Calculated properties

## bare Mo(110), reaction MoCl5 → MoCl4* + Cl* at a full inhibitor layer of HCOOH (bound by HCOOH → CHO2* + ½ H2; 7.2 per nm²), less one molecule per cell,, 1.54 nm² cell, gas at 10 Pa
transition-state theory on optB88-vdW//r2SCAN+rVV10 results
remark: not checked against measurements; from a constrained structure, not a true saddle; the inhibitors move aside, over an unknown barrier; with estimated vibrations
log10(k/s⁻¹) from the adsorbed state at 400 °C: 6.8

## amorphous TiO2 with 4.1 OH per nm², reaction [C6H6N]* + TiCl4 → Cl* + [C6H6N]TiCl3 at a full inhibitor layer of aniline (bound by aniline + OH* → C6H6N* + H2O; 2.7 per nm²), 1.46 nm² cell, gas at 10 Pa
transition-state theory on rev-vdW-DF2//r2SCAN+rVV10 results
remark: not checked against measurements; a lower path may exist; from a constrained structure, not a true saddle; one patch of a glass that a learned potential made; the products lie above the transition state; the top may be a constrained point on the way into the layer; with estimated vibrations
log10(k/s⁻¹) from the adsorbed state at 250 °C: 0.8

## amorphous SiO2 with 4.1 OH/nm², reaction O-H* + Ru(tmm)(CO)3 → O-Ru(CO)3(tmm·H)* (Ru(tmm)(CO)3 = tricarbonyl(trimethylenemethane)ruthenium) at a full inhibitor layer of CF3COOH (bound by CF3COOH + OH* → C2O2F3* + H2O; 3.4 per nm²), 1.45 nm² cell, gas at 10 Pa
transition-state theory on optB88-vdW//r2SCAN+rVV10 results
remark: not checked against measurements; a higher saddle may lie on the way; from a constrained structure, not a true saddle; one patch of a glass that a learned potential made; the slab has a lower form; with estimated vibrations
log10(k/s⁻¹) from the adsorbed state at 250 °C: -4.5

## bare TiN(100), reaction HfCl4 → HfCl4* (between the inhibitors) at a full inhibitor layer of ethanol (bound by EtOH → C2H5O* + ½ H2; 6.7 per nm²), less one molecule per cell,, 1.78 nm² cell, gas at 10 Pa
transition-state theory on rev-vdW-DF2//r2SCAN+rVV10 results
remark: not checked against measurements; from a constrained structure, not a true saddle; the top may be a constrained point on the way into the layer; with estimated vibrations
log10(k/s⁻¹) from the adsorbed state at 250 °C: 9.1

## bare Cu(111), reaction [C6H13S]* + Ru(EtCp)2 → EtCp* + [C6H13S]Ru(EtCp) (Ru(EtCp)2 = bis(ethylcyclopentadienyl)ruthenium) at a full inhibitor layer of hexanethiol (bound by HexSH → C6H13S* + ½ H2; 6.1 per nm²), 1.48 nm² cell, gas at 10 Pa
transition-state theory on rev-vdW-DF2//r2SCAN+rVV10 results
remark: not checked against measurements; a structure isn't fully relaxed; an inhibitor lifts off the surface, over an unknown barrier; from a constrained structure, not a true saddle; its electronic state is in doubt; with estimated vibrations
log10(k/s⁻¹) from the adsorbed state at 250 °C: -49.3

## disordered RuO2 layer on Ru(0001), with 3.8 OH per nm² (a model of ruthenium's native oxide), reaction MoCl5 → MoCl4* + Cl* at a full inhibitor layer of acetic acid (bound by AcOH + OH* → C2H3O2* + H2O; 3.8 per nm²), 1.57 nm² cell, gas at 10 Pa
transition-state theory on optB88-vdW//r2SCAN+rVV10 results
remark: not checked against measurements; its electronic state is in doubt; one patch of a glass that a learned potential made; other bonds change too; with estimated vibrations
log10(k/s⁻¹) from the adsorbed state at 400 °C: 11.7
log10 of the reverse rate constant in s⁻¹ at 400 °C: 8.5
log10(r_fwd / s⁻¹) per site at 400 °C, reverse reaction neglected: 4.1

## clean (110) surface of tungsten, reaction Hf(MeCp)2Me(OMe) → Hf(MeCp)2(OMe)* + Me* (Hf(MeCp)2Me(OMe) = methoxo(methyl)bis(methylcyclopentadienyl)hafnium) at a full inhibitor layer of butanal (bound by butanal → C4H7O* + ½ H2; 4.0 per nm²), less one molecule per cell,, 1.48 nm² cell, gas at 10 Pa
transition-state theory on rev-vdW-DF2//r2SCAN+rVV10 results
remark: not checked against measurements; from a constrained structure, not a true saddle; the inhibitors move aside, over an unknown barrier; with estimated vibrations
log10(k/s⁻¹) from the adsorbed state at 250 °C: -18.6

## amorphous Al2O3 with 7.2 OH/nm², reaction O-H* + Mo(MeCp)(CO)2(NO) → O-Mo(CO)2(NO)* + MeCpH (Mo(MeCp)(CO)2(NO) = dicarbonyl(methylcyclopentadienyl)(nitrosyl)molybdenum) at a full inhibitor layer of bis(dimethylamino)dimethylsilane (bound by SiMe2(NMe2)2 + H* → SiC4H12N* + C2H7N; 1.8 per nm²), 1.11 nm² cell, gas at 10 Pa
transition-state theory on rev-vdW-DF2//r2SCAN+rVV10 results
remark: not checked against measurements; an unconfirmed saddle; one patch of a glass that a learned potential made; the slab has a lower form; with estimated vibrations
log10(k/s⁻¹) from the adsorbed state at 250 °C: -10.1